DFT results

When Al2AgCuSe4 in I-4, #82 is calculated with PBE+U (remark: doubtful: it includes the strain energy of another functional's geometry), the energy of mixing from CuAlSe2 and AgAlSe2 in the I-42d structure is 6.773 meV/atom.